4H-silicon carbide, erbium incorporated on the carbon sublattice, polytype 4H, site C(k), defect charge +3, Er relaxed off-site (akin to interstitial + adjacent vacancy), defect density 1e20 cm^-3, scattering by free carriers excluded, direction-averaged / PBEsol (partly with r²SCAN force constants) + T-matrix and Boltzmann transport (remark: the same calculation in r2SCAN missed its lab check on dopants that give free carriers; the defect's scattering is probably a little low; from a small supercell, whose images affect the defect strongly; sensitive to a small gap between the defect's levels) / LTC at 300 K with a 20 nm boundary MFP 19.2 W/mK / LTC at 300 K with a 100 nm boundary MFP 32.9 W/mK / LTC at 300 K with a 1000 nm boundary MFP 44.9 W/mK